Computed values

Calculations on a C atom (bonded to H, 2 C and Mg; one of 2 alike) of intact adsorbed Mg(EtCp)2 on hydroxylated α-Al2O3(0001) slab carrying 15.3 bridging OH groups per square nanometer of surface (adsorbed at an areal density of 0.73/nm²) with HSE06 ΔSCF on r2SCAN+rVV10 geometries (remark: its lab check passed, but had no case like this; partly dissociated, with a bond stretched by over 18%) yield a BE(C 1s) relative to E_vac of the surface prior to adsorption (single-line experimental calibration) of 286.45 eV.